DFT results

InGaZnO4 in P2/m, vacancy of Ga, Ga and Zn ordered in rows, charge -2, spin 1/2, about Cs symmetry, nucleus: Ga with 5 O at 1.82 to 2.18 Å, 3.92 Å from the atom with the most spin, mean of 2 alike by r2SCAN on HSE06 geometries (remark: this charge is never the stable one; a lower, rearranged state exists; the state is in doubt) → CQ(⁶⁹Ga) -15.0 MHz, local spin population from Voronoi analysis 0.000 electrons
GaN, substitutional magnesium impurity at the gallium site paired with a nitrogen vacancy defect, charge +1, spin 1/2, about Cs symmetry, nucleus: Ga with 4 N at 1.93 to 1.98 Å, 3.06 Å from the atom with the most spin, mean of 2 alike, the lower in isotropic coupling's size of 2 such by PBEsol on HSE06 geometries (remark: this charge is never the stable one) → CQ(⁶⁹Ga) 10.8 MHz, local spin population from Voronoi analysis 0.005 electrons
beta-Ga2O3 in C2/m, Si on Ga's site next to interstitial O, charge 0, spin 1/2, on the Ga site with 4 O at a mean 1.84 Å, about C1 symmetry, nucleus: Ga with 6 O at 1.93 to 2.10 Å, 2.49 Å from the atom with the most spin by PBEsol on HSE06 geometries (remark: this charge is never the stable one) → CQ(⁶⁹Ga) 20.4 MHz, local spin population from Voronoi analysis -0.004 electrons